At the r2SCAN-D4/SMD//B3LYP-D4 level, the aqueous cleavage of the Si-C bond of Si(CH2SiH3)(OH)2-CH2SiH3 (a cluster model of SiC or SiCO) by HF2⁻ (3 further explicit waters, etchant at 1 mol/L, associative path) (remark: this method missed its lab check) shows a Gibbs energy of activation at 25 °C taken as the largest increase from the reactants or any preceding minimum of 135.5 kJ mol⁻¹ and a decadic logarithm of the Eyring–Polanyi rate per bond in s⁻¹ at 25 °C with etchant at 1 mol dm⁻³ of -10.9. According to r2SCAN-D4/SMD//B3LYP-D4, the aqueous cleavage of the Si-N bond of Si(NH2)2-NH in the ring Si(NH2)2NH(SiH2NH)2 (a cluster model of silicon nitride) by water (3 further explicit waters, in pure water, associative path) (remark: this method missed its lab check; ωB97M-V's Si-N barriers are far below those from measured etch rates) has a Gibbs energy of activation at 25 °C taken as the largest increase from the reactants or any preceding minimum of 67.1 kJ mol⁻¹ and a log10 k (Eyring, per bond, k in s⁻¹, 25 °C, pure water) of 1.0. At the ωB97M-V/C-PCM//B3LYP-D4 level, the aqueous cleavage of the Si-O bond of Si(OH)-O at a corner of the cage Si4O6, whose other corners bear H (a cluster model of SiO2) by acid hydrolysis with H3O⁺ (1 M etchant, 3 more waters treated explicitly, associative channel) (remark: this method missed its lab check; probably too high, as the hydronium must stay beside the bond) shows a Gibbs energy of activation at 25 °C taken as the largest increase from the reactants or any preceding minimum of 74.6 kJ mol⁻¹ and a decadic logarithm of the Eyring–Polanyi rate per bond in s⁻¹ at 25 °C with etchant at 1 mol dm⁻³ of -0.3. At the PBE0-D3(BJ)/SMD//B3LYP-D4 level, HF2⁻ attack on a SiH(GeH3)F-GeH3 cluster representing SiGe with Si–Ge bond rupture in aqueous medium (1 M etchant, 3 more waters treated explicitly, associative channel) (remark: this method missed its lab check; rough, as its top isn't a saddle; B3LYP-D4 and ωB97M-V disagree, so the saddle may be misplaced; ωB97M-V's barriers for Ge and SiGe are far above those from measured etch rates) shows a Gibbs energy of activation at 25 °C taken as the largest increase from the reactants or any preceding minimum of 63.0 kJ mol⁻¹ and a decadic logarithm of the Eyring–Polanyi rate per bond in s⁻¹ at 25 °C with etchant at 1 mol dm⁻³ of 1.7. According to LC-ωPBE-D3(BJ)/SMD//B3LYP-D4, Si–O bond scission in aqueous Si(OH)2F-OSi(OH)3, a molecular model of SiO2, by H2O with the aid of HF (1 M etchant, 3 more waters treated explicitly, associative channel) (remark: this method missed its lab check) has a Gibbs energy of activation at 25 °C taken as the largest increase from the reactants or any preceding minimum of 77.8 kJ mol⁻¹ and a decadic logarithm of the Eyring–Polanyi rate per bond in s⁻¹ at 25 °C with etchant at 1 mol dm⁻³ of -0.8. According to r2SCAN-D4/SMD//B3LYP-D4, the aqueous cleavage of the Sn-O bond of Sn(OH)3-OIn(OH)2(H2O) (a cluster model of an oxide of In, Ga, Zn or Sn, such as IGZO or ITO) by F⁻ (3 added explicit waters, c(etchant) = 1 mol/L, via initial addition of the new group to the metal) (remark: this method missed its lab check; the metal has fewer neighbors than in many solids, so may react far more easily than its film; the metal may hold too few waters; ωB97M-V's barriers on metals are below measured ones; forms with a further bridge, which can be much lower, were left out) has a Gibbs energy of activation at 25 °C taken as the largest increase from the reactants or any preceding minimum of 43.4 kJ mol⁻¹ and a decadic logarithm of the Eyring–Polanyi rate per bond in s⁻¹ at 25 °C with etchant at 1 mol dm⁻³ of 5.2. According to ωB97M-V/SMD//B3LYP-D4, the wet-etch step in which water, with the help of H3PO4(aq), cleaves the Si-O bond of Si(OH)3-OB(OH)2 (model cluster for borosilicate glass) (1 M etchant, 3 more waters treated explicitly, associative channel) (remark: this method missed its lab check) has a Gibbs energy of activation at 25 °C taken as the largest increase from the reactants or any preceding minimum of 71.7 kJ mol⁻¹, a decadic logarithm of the Eyring–Polanyi rate per bond in s⁻¹ at 25 °C with etchant at 1 mol dm⁻³ of 0.2 and a log10 k_Eyring (second order, per bond, k in L mol⁻¹ s⁻¹, dilute limit, 25 °C) of 0.2. According to LC-ωPBE-D3(BJ)/SMD//B3LYP-D4, the splitting of the Si–Si bond of the SiGe model cluster SiH(GeH3)(SiH3)-SiH3 with water as both reactant and solvent (+3 explicit H2O, pure H2O, direct, no adduct) (remark: this method missed its lab check) has a Gibbs energy of activation at 25 °C taken as the largest increase from the reactants or any preceding minimum of 152.6 kJ mol⁻¹ and a log10 k (Eyring, per bond, k in s⁻¹, 25 °C, pure water) of -13.9. According to DLPNO-CCSD(T)/CBS//B3LYP-D4 plus ωB97M-V/SMD solvation, aqueous Si-O bond rupture in the Si(NH2)(OH)2-OSiH3 cluster model of Si oxynitride with HF as the etching species (1 M etchant, 3 more waters treated explicitly, associative channel) (remark: this method missed its lab check; probably overstates the barrier, as another protonated group would leave first) has a Gibbs energy of activation at 25 °C taken as the largest increase from the reactants or any preceding minimum of 89.5 kJ mol⁻¹ and a decadic logarithm of the Eyring–Polanyi rate per bond in s⁻¹ at 25 °C with etchant at 1 mol dm⁻³ of -2.9. At the ωB97M-V/SMD//B3LYP-D4 level, F⁻-induced Si–Ge bond scission in the SiGe model cluster SiH3-GeH3 in water (1 M etchant, 3 more waters treated explicitly, associative channel) (remark: this method missed its lab check; ωB97M-V's barriers for Ge and SiGe are far above those from measured etch rates) shows a Gibbs energy of activation at 25 °C taken as the largest increase from the reactants or any preceding minimum of 71.6 kJ mol⁻¹, a decadic logarithm of the Eyring–Polanyi rate per bond in s⁻¹ at 25 °C with etchant at 1 mol dm⁻³ of 0.3 and a log10 k_Eyring (second order, per bond, k in L mol⁻¹ s⁻¹, dilute limit, 25 °C) of 0.3. At the LC-ωPBE-D3(BJ)/SMD//B3LYP-D4 level, the aqueous cleavage of the Si-O bond of Si(OH)3-OSiH3 (a cluster model of SiO2) by acid hydrolysis with H3O⁺ (3 further explicit waters, etchant at 1 mol/L, an alternative to the lowest path found, associative path) (remark: this method missed its lab check; probably too high, as the hydronium must stay beside the bond) shows a Gibbs energy of activation at 25 °C taken as the largest increase from the reactants or any preceding minimum of 92.3 kJ mol⁻¹. According to ωB97M-V/SMD//B3LYP-D4, the aqueous cleavage of the Si-O bond of Si(OSiH3)2(CH3)-OSiH3 (a cluster model of a low-k organosilicate) by two HF (3 further explicit waters, etchant at 1 mol/L, its parts already together, direct path with no adduct) (remark: this method missed its lab check) has a Gibbs energy of activation at 25 °C taken as the largest increase from the reactants or any preceding minimum of 75.3 kJ mol⁻¹ and a log10 of the Eyring rate constant per bond (s⁻¹) at 25 °C and 1 M preassociated etchant of -0.4. At the r2SCAN-D4/SMD//B3LYP-D4 level, the wet chemical oxidation of the Si-Si bond in silicon (cluster model Si(SiH3)2(OH)-SiH3) by aqueous HO2⁻ (with 3 extra water molecules treated explicitly, 1 mol L⁻¹ etchant, oxidation via a multistep mechanism) (remark: this method missed its lab check) shows a Gibbs energy of activation at 25 °C taken as the largest increase from the reactants or any preceding minimum of 37.4 kJ mol⁻¹ and a decadic logarithm of the Eyring–Polanyi rate per bond in s⁻¹ at 25 °C with etchant at 1 mol dm⁻³ of 6.2. At the PBE0-D3(BJ)/SMD//B3LYP-D4 level, the breaking of the Si-O bond in a cluster model of SiO2, Si(OSiH3)(OH)2-OSiH3, on reaction with H3PO4 in the aqueous phase (3 additional explicit waters, etchant concentration 1 mol/L, associative mechanism, alternative to the lowest-energy path located) (remark: this method missed its lab check) shows a Gibbs energy of activation at 25 °C taken as the largest increase from the reactants or any preceding minimum of 74.3 kJ mol⁻¹. At the ωB97M-V/C-PCM//B3LYP-D4 level, Si nitride Si-N scission by HF (Si(NH2)2F-NH2 cluster, aqueous phase) (1 M etchant, 3 more waters treated explicitly, associative channel) (remark: this method missed its lab check; ωB97M-V's Si-N barriers are far below those from measured etch rates) shows a Gibbs energy of activation at 25 °C taken as the largest increase from the reactants or any preceding minimum of 30.6 kJ mol⁻¹ and a decadic logarithm of the Eyring–Polanyi rate per bond in s⁻¹ at 25 °C with etchant at 1 mol dm⁻³ of 7.4. At the r2SCAN-D4/SMD//B3LYP-D4 level, Si–O bond cleavage in Si(OH)3-OHf(OH)3 (hafnium silicate cluster model) by HF with H3O⁺ in aqueous solution (1 M pre-complexed etchant, +3 explicit H2O, associative route, alternative to the lowest route found) (remark: this method missed its lab check; the metal has fewer neighbors than in many solids, so may react far more easily than its film; the metal may hold too few waters; forms with a further bridge, which can be much lower, were left out) shows a Gibbs energy of activation at 25 °C taken as the largest increase from the reactants or any preceding minimum of 72.0 kJ mol⁻¹. According to ωB97M-V/C-PCM//B3LYP-D4, the aqueous cleavage of the Si-Si bond of Si(OH)3-SiH2OH (a cluster model of silicon) by OH⁻ (3 further explicit waters, etchant at 1 mol/L, associative path) (remark: this method missed its lab check) has a Gibbs energy of activation at 25 °C taken as the largest increase from the reactants or any preceding minimum of 42.5 kJ mol⁻¹ and a decadic logarithm of the Eyring–Polanyi rate per bond in s⁻¹ at 25 °C with etchant at 1 mol dm⁻³ of 5.3. At the DLPNO-CCSD(T)/CBS//B3LYP-D4 plus ωB97M-V/SMD solvation level, the aqueous cleavage of the Si-Cl bond of Si(OSiH3)(OH)2-Cl (a cluster model of SiO2 with leftover Cl) by F⁻ (1 M etchant, 3 more waters treated explicitly, associative channel) (remark: this method missed its lab check) shows a Gibbs energy of activation at 25 °C taken as the largest increase from the reactants or any preceding minimum of 31.1 kJ mol⁻¹ and a decadic logarithm of the Eyring–Polanyi rate per bond in s⁻¹ at 25 °C with etchant at 1 mol dm⁻³ of 7.3. According to PBE0-D3(BJ)/SMD//B3LYP-D4, the aqueous oxidation of the Ge-Si bond of GeH2(SiH3)-SiH3 (a cluster model of SiGe) by H2O2 with NH3 (3 further explicit waters, etchant at 1 mol/L, its parts already together, multistep oxidation) (remark: this method missed its lab check; the vibrations don't confirm a saddle; ωB97M-V's barriers for Ge and SiGe are far above those from measured etch rates) has a Gibbs energy of activation at 25 °C taken as the largest increase from the reactants or any preceding minimum of 85.0 kJ mol⁻¹ and a log10 of the Eyring rate constant per bond (s⁻¹) at 25 °C and 1 M preassociated etchant of -2.1. According to r2SCAN-D4/SMD//B3LYP-D4, HF2⁻ attack on a GeHF2-SiH3 cluster representing SiGe with Ge–Si bond rupture in aqueous medium (3 additional explicit waters, etchant concentration 1 mol/L, associative mechanism, alternative to the lowest-energy path located) (remark: this method missed its lab check; rough, as a constrained structure stands in for a saddle; ωB97M-V's barriers for Ge and SiGe are far above those from measured etch rates) has a Gibbs energy of activation at 25 °C taken as the largest increase from the reactants or any preceding minimum of 128.1 kJ mol⁻¹. At the PBE0-D3(BJ)/SMD//B3LYP-D4 level, the breaking of the Si-Ge bond in a cluster model of SiGe, SiH3-GeH3, on reaction with HF in the aqueous phase (1 M etchant, 3 more waters treated explicitly, associative channel) (remark: this method missed its lab check; ωB97M-V's barriers for Ge and SiGe are far above those from measured etch rates) shows a Gibbs energy of activation at 25 °C taken as the largest increase from the reactants or any preceding minimum of 89.1 kJ mol⁻¹ and a decadic logarithm of the Eyring–Polanyi rate per bond in s⁻¹ at 25 °C with etchant at 1 mol dm⁻³ of -2.8. At the LC-ωPBE-D3(BJ)/SMD//B3LYP-D4 level, the aqueous oxidation of the Ge-H bond of GeH(GeH3)2-H (a cluster model of germanium) by H2O2 with F⁻ (microsolvated by 3 additional waters, 1 M etchant with its components preassociated, oxidation in a single step) (remark: this method missed its lab check; B3LYP-D4 and ωB97M-V disagree, so the saddle may be misplaced; ωB97M-V's barriers for Ge and SiGe are far above those from measured etch rates) shows a Gibbs energy of activation at 25 °C taken as the largest increase from the reactants or any preceding minimum of 184.4 kJ mol⁻¹ and a log10 of the Eyring rate constant per bond (s⁻¹) at 25 °C and 1 M preassociated etchant of -19.5. According to r2SCAN-D4/SMD//B3LYP-D4, the aqueous oxidation of the Si-Si bond of SiH2(OH)-SiH2BH3⁻ (a cluster model of boron-doped silicon) by H2O2 (with 3 extra water molecules treated explicitly, 1 mol L⁻¹ etchant, oxidation via a multistep mechanism) (remark: this method missed its lab check) has a Gibbs energy of activation at 25 °C taken as the largest increase from the reactants or any preceding minimum of 88.8 kJ mol⁻¹ and a decadic logarithm of the Eyring–Polanyi rate per bond in s⁻¹ at 25 °C with etchant at 1 mol dm⁻³ of -2.8. At the PBE0-D3(BJ)/SMD//B3LYP-D4 level, HF2⁻-induced Si–Si cleavage of SiH2(OH)-SiH2OH in water (cluster model for Si) (3 additional explicit waters, etchant concentration 1 mol/L, associative mechanism, alternative to the lowest-energy path located) (remark: this method missed its lab check) shows a Gibbs energy of activation at 25 °C taken as the largest increase from the reactants or any preceding minimum of 77.8 kJ mol⁻¹. At the ωB97M-V/C-PCM//B3LYP-D4 level, the breaking of the Ga-N bond in a cluster model of GaN, Ga(OH)2(H2O)-NH2, on reaction with HBr in the aqueous phase (route starting with metal binding of the new group, in 1 M pre-associated etchant with 3 extra explicit solvent waters) (remark: this method missed its lab check; the metal has fewer neighbors than in many solids, so may react far more easily than its film; the metal may hold too few waters; ωB97M-V's barriers on metals are below measured ones) shows a Gibbs energy of activation at 25 °C taken as the largest increase from the reactants or any preceding minimum of 34.3 kJ mol⁻¹ and a log10 of the Eyring rate constant per bond (s⁻¹) at 25 °C and 1 M preassociated etchant of 6.8. According to LC-ωPBE-D3(BJ)/SMD//B3LYP-D4, the aqueous cleavage of the Ga-O bond of Ga(OH)2(H2O)-OGa(OH)2(H2O) (a cluster model of Ga2O3) by oxalic acid (3 further explicit waters, etchant at 1 mol/L, a path on which the metal first binds the new group) (remark: this method missed its lab check; the metal has fewer neighbors than in many solids, so may react far more easily than its film; the metal may hold too few waters; ωB97M-V's barriers on metals are below measured ones; forms with a further bridge, which can be much lower, were left out) has a Gibbs energy of activation at 25 °C taken as the largest increase from the reactants or any preceding minimum of 56.1 kJ mol⁻¹ and a decadic logarithm of the Eyring–Polanyi rate per bond in s⁻¹ at 25 °C with etchant at 1 mol dm⁻³ of 3.0. According to DLPNO-CCSD(T)/CBS//B3LYP-D4 plus ωB97M-V/SMD solvation, the aqueous cleavage of the Si-N bond of Si(NH2)2F-NHSiH3 (a cluster model of silicon nitride) by HF (2 further explicit waters, etchant at 1 mol/L, associative path) (remark: this method missed its lab check; probably overstates the barrier, as another protonated group would leave first; ωB97M-V's Si-N barriers are far below those from measured etch rates) has a Gibbs energy of activation at 25 °C taken as the largest increase from the reactants or any preceding minimum of 67.0 kJ mol⁻¹ and a decadic logarithm of the Eyring–Polanyi rate per bond in s⁻¹ at 25 °C with etchant at 1 mol dm⁻³ of 1.1. According to PBE0-D3(BJ)/SMD//B3LYP-D4, the H3O⁺-assisted cleavage of the Si–N bond of Si(NH2)3-NHSi(OH)3 (a Si3N4 model cluster) by HF in water (1 M pre-complexed etchant, +3 explicit H2O, associative route, alternative to the lowest route found) (remark: this method missed its lab check; ωB97M-V's Si-N barriers are far below those from measured etch rates) has a Gibbs energy of activation at 25 °C taken as the largest increase from the reactants or any preceding minimum of 83.5 kJ mol⁻¹. According to ωB97M-V/SMD//B3LYP-D4, the breaking of the Al-O bond in a cluster model of Al2O3, Al(OH)F(H2O)-OAl(OH)2(H2O), on reaction with HF in the aqueous phase (3 added explicit waters, c(etchant) = 1 mol/L, via initial addition of the new group to the metal) (remark: this method missed its lab check; the metal has fewer neighbors than in many solids, so may react far more easily than its film; the metal may hold too few waters; ωB97M-V's barriers on metals are below measured ones; forms with a further bridge, which can be much lower, were left out) has a Gibbs energy of activation at 25 °C taken as the largest increase from the reactants or any preceding minimum of 62.5 kJ mol⁻¹ and a decadic logarithm of the Eyring–Polanyi rate per bond in s⁻¹ at 25 °C with etchant at 1 mol dm⁻³ of 1.8. At the ωB97M-V/C-PCM//B3LYP-D4 level, the aqueous cleavage of the Hf-N bond of Hf(NH2)3-NHHf(NH2)3 (a cluster model of a nitrogen-rich nitride of Hf) by H3PO4 (3 added explicit waters, c(etchant) = 1 mol/L, via initial addition of the new group to the metal) (remark: this method missed its lab check; another path, with a much lower barrier, may be taken instead; the metal has fewer neighbors than in many solids, so may react far more easily than its film; the metal may hold too few waters; ωB97M-V's barriers on metals are below measured ones; forms with a further bridge, which can be much lower, were left out) shows a Gibbs energy of activation at 25 °C taken as the largest increase from the reactants or any preceding minimum of 70.6 kJ mol⁻¹ and a decadic logarithm of the Eyring–Polanyi rate per bond in s⁻¹ at 25 °C with etchant at 1 mol dm⁻³ of 0.4. At the ωB97M-V/SMD//B3LYP-D4 level, the aqueous cleavage of the Si-O bond of Si(OSi(OH)3)2F-OSi(OH)3 (a cluster model of SiO2) by acid hydrolysis with H3O⁺ (3 additional explicit waters, etchant concentration 1 mol/L, associative mechanism, alternative to the lowest-energy path located) (remark: this method missed its lab check; probably too high, as the hydronium must stay beside the bond) shows a Gibbs energy of activation at 25 °C taken as the largest increase from the reactants or any preceding minimum of 95.7 kJ mol⁻¹. According to ωB97M-V/SMD//B3LYP-D4, H2PO4⁻ attack on a Si(OH)3-OSiH3 cluster representing SiO2 with Si–O bond rupture in aqueous medium (3 additional explicit waters, etchant concentration 1 mol/L, associative mechanism, alternative to the lowest-energy path located) (remark: this method missed its lab check) has a Gibbs energy of activation at 25 °C taken as the largest increase from the reactants or any preceding minimum of 64.5 kJ mol⁻¹.